{"formula": "NaPtGe3", "sg": "I4mm, No. 107", "case": "at the lattice parameters of SrPtGe3", "xc": "PBEsol", "calculated band gap [eV]": 0.0}
{"formula": "ordered W0.5Mo1.5N", "sg": "Imm2, No. 44", "case": "+3% (001) biaxial strain, out-of-plane dimension fixed", "xc": "PBEsol", "calculated band gap [eV]": 0.0}
{"formula": "CaY2FeO6", "sg": "R-3, No. 148", "xc": "PBEsol", "density [g/cm³]": 5.064, "mean distance to the nearest neighbour [Å]": 1.993, "lattice constant a [Å]": 5.671, "lattice constant c [Å]": 13.06, "mean distance from the Y site to its 6 nearest neighbours [Å]": 2.305}
{"formula": "CSi9", "sg": "Cm, No. 8", "case": "-2.4% strain applied along the [001] axis", "xc": "r²SCAN", "energy relative to the unstrained cell [meV/atom]": 7.422, "uniaxial stress, positive in tension [GPa]": -5.561}
{"formula": "anatase (titanium dioxide)", "case": "under biaxial strain of -3% in the (100) plane", "xc": "PBE", "hole mass (harmonic mean over directions) [m_e]": 1.417, "energy relative to the unstrained cell [meV/atom]": 19.93, "mean in-plane stress, positive in tension [GPa]": -9.999, "experiment": "unstrained TiO2 (anatase, I41/amd): hole mass 0.8 m_e (298 K)"}
{"formula": "ordered Ta0.75Nb0.25C", "sg": "Cmmm, No. 65", "xc": "PBEsol", "density [g/cm³]": 12.95, "mean distance to the nearest neighbour [Å]": 2.215}
{"formula": "In3AlNSb3", "sg": "Pmm2, No. 25", "case": "under biaxial strain of -0.5% in the (001) plane", "xc": "PBE", "volume [Å³ per atom]": 29}
{"formula": "ordered W0.5Mo0.5S0.75Se1.25", "sg": "P3m1, No. 156", "case": "under biaxial strain of +0.75% in the (0001) plane", "xc": "PET-OMat-S+D3(BJ) (machine-learned potential)", "energy relative to the unstrained cell [meV/atom]": 1.580, "mean in-plane stress, positive in tension [GPa]": 1.757}
{"formula": "alumina", "sg": "R3m, No. 160", "xc": "PBE+D3(BJ)", "energy relative to the R-3c structure [meV/atom]": 107.2}
{"formula": "beta-gallium(II) sulfide", "xc": "PBE+D3(BJ)", "bulk modulus [GPa]": 35, "experiment": "bulk modulus 37 GPa"}
{"formula": "PbSi2Ge3", "sg": "Cm", "case": "+1.5% biaxial strain in the (100) plane", "xc": "PBEsol", "lattice constant a [Å]": 17.74, "lattice constant b [Å]": 4.115, "lattice constant c [Å]": 8.348, "density [g/cm³]": 5.405, "mean distance to the nearest neighbour [Å]": 2.457, "shortest distance from Pb to its first shell of neighbours [Å]": 2.645}
{"formula": "YScV2O6", "sg": "P-3m1, No. 164", "case": "ferromagnetic order", "xc": "PBE", "formation energy [eV per atom]": -2.9}
{"formula": "Ca2Ni12As4P3", "sg": "P-6, No. 174", "xc": "PBE", "volume [Å³ per atom]": 13}
{"formula": "LaI2", "case": "sheet, +3.2% biaxial strain in its plane", "xc": "PBEsol", "work function [eV]": 3.9}
{"formula": "MoVTi2Se8", "sg": "P2/m, No. 10", "case": "at the lattice parameters of MoVSn2Se8", "xc": "rev-vdW-DF2", "density of states within about 0.4 eV of the Fermi level [states/eV per atom]": 0.682, "spin polarisation near the Fermi level [%]": 43.17, "largest spin moment on one atom [μB]": 1.410}
{"formula": "ordered Hf0.25Zr0.5Ti0.25N", "sg": "Cmme, No. 67", "xc": "BLYP", "volume [Å³ per atom]": 12}